Computed values

When the Zr$_{\mathrm{Hf}}$ defect (site 2 of 3) in Hf$_{3}$TaAl$_{2}$C$_{2}$ (hafnium tantalum aluminum carbide) (No. 156) (1 in 12) is calculated with PET-MAD-S 1.6 (machine-learned potential), the substitution energy is 0.08 eV. When Li$_{4}$OBrCl (No. 63) is calculated with PBEsol+D3, the electron effective mass is 0.44 m₀. We ran PBEsol on the neutral Vac$_{\mathrm{B}}$ defect in YNi$_{5}$B$_{2}$ (yttrium nickel boride) (No. 71) (32-atom cell) and found that its N(E) within ~0.4 eV of E$_{F}$ is 0.594 states/eV per atom. We ran r2SCAN+D3(BJ)-ATM on the In$_{\mathrm{Cd}}$ defect (site 3 of 4) in Cd$_{2}$SeTe (No. 8) (1 in 16) and found that its substitution energy is 0.92 eV. When the Nb$_{\mathrm{Cr}}$ defect in cubic Laves phase TaCr$_{2}$ (1 in 16) is calculated with HSEsol, the N(E) within ~0.4 eV of E$_{F}$ is 0.538 states/eV per atom. When Zn substituting for Cu in Zr2CuS4 (I41/amd) (1 in 4) is calculated with r2SCAN, the unit cell dimension a is 7.374 angstrom, the lattice parameter c is 10.41 angstrom, the avg. dopant–NN distance (4 neighbors) is 2.315 angstrom and the volume change per atom is 0.611 %. We ran PBEsol on Ba$_{3}$Bi$_{4}$O$_{12}$ (barium bismuth oxide) (No. 204) and found that its N(E) within ~0.4 eV of E$_{F}$ is 0.086 states/eV per atom. When the (110) face of Ra$_{2}$PbTeO$_{6}$ (No. 225) (12.3 Å film) is calculated with PET-MAD-S 1.6 (machine-learned potential), the surface energy σ is 0.70 J m-2. When the (010) face of Ag$_{2}$GaS$_{3}$ (silver gallium sulfide) (No. 9) (12.0 Å film) is calculated with HSE06, the computed band gap E$_{g}$ is 0.00 eV. When the neutral Vac$_{\mathrm{N}}$ defect (next to 3 Mg and 3 Mo) in MgZnMo$_{2}$N$_{4}$ (magnesium zinc molybdenum nitride) (No. 164) (32-atom cell, from the pure elements) is calculated with PET-OMat-S+D3(BJ) (machine-learned potential), the defect formation enthalpy ΔH$_{f}$ is 3.94 eV. We ran HSE06 on the Sn$_{\mathrm{Si}}$ defect (6-fold site) in ZrNi$_{6}$Si$_{4}$ (zirconium nickel silicide) (No. 187) (1 in 12) and found that its substitution energy is 1.66 eV. When Ba$_{2}$Sr$_{2}$P$_{2}$O (No. 139) is calculated with WC (remark: doubtful: it includes the strain energy of another functional's geometry), the formation energy per atom is -1.61 eV per atom. When the neutral Rh$_{\mathrm{Bi}}$ defect in MgRh$_{2}$BiO$_{6}$ (magnesium rhodium bismuth oxide) (No. 146) (40-atom cell, from the pure elements) is calculated with GAM (remark: doubtful: it includes the strain energy of another functional's geometry), the defect formation enthalpy ΔH$_{f}$ is 0.99 eV. When FeCo3Ni3 (R3m) is calculated with MEAM (force field), the V/N is 11.1 Å^3/atom. When the (010) face of Sc$_{2}$VC$_{2}$ (scandium vanadium carbide) (No. 15) (19.3 Å film) is calculated with HSE06, the electron work function is 3.09 eV. When the (100) surface of Au4In2SnSb (I4/mmm) (14.0 Å film) is calculated with HSE06, the electron work function is 4.27 eV. We ran r2SCAN on the V-Mo compound VMo$_{3}$ (No. 71) and found that its unit cell dimension a is 3.110 angstrom, its length of lattice vector b is 4.392 angstrom, its lattice parameter c is 8.786 angstrom, its density is 9.375 g cm⁻³, its average nearest-neighbor distance ⟨d$_{NN}$⟩ is 2.690 angstrom and its shortest nearest-neighbor distance is 2.690 angstrom. We ran PBEsol on the P$_{\mathrm{O}}$ defect in wurtzite beryllium monoxide (1 in 36) and found that its substitution energy is 10.86 eV. When LiSr$_{4}$Bi$_{3}$O$_{12}$ (lithium strontium bismuth oxide) (No. 229) is calculated with TASK, the electron effective mass is 0.42 m₀. We ran r2SCAN on the neutral Cd$_{\mathrm{i}}$ defect in Cd$_{3}$Se$_{2}$Te (No. 119) (30-atom cell, from the pure elements) and found that its defect formation enthalpy ΔH$_{f}$ is 2.25 eV. When the Fe$_{\mathrm{Cr}}$ defect in Nb-Cr-Pt compound NbCrPt$_{6}$ (No. 123) (1 in 4) is calculated with HSE06, the N(E) within ~0.4 eV of E$_{F}$ is 0.352 states/eV per atom, the spin polarisation near the Fermi level is 0.45 %, the cell spin magnetic moment is 17.17 Bohr magnetons and the largest single-site spin moment (m$_{max}$) is 3.922 Bohr magnetons. We ran PBEsol on the Mn-Rh-Ga compound MnRh$_{3}$Ga$_{2}$ (No. 10) and found that its V/N is 13.4 Å^3/atom. We ran r2SCAN on the (10$\bar{1}$0) face of wurtzite manganese monoselenide (7.2 Å film) (remark: not the ground state) and found that its surface energy σ is 0.44 J m-2. When the Ni-Al compound Ni$_{5}$Al$_{3}$ (No. 55) is calculated with HSE06, the N(E) within ~0.4 eV of E$_{F}$ is 0.314 states/eV per atom.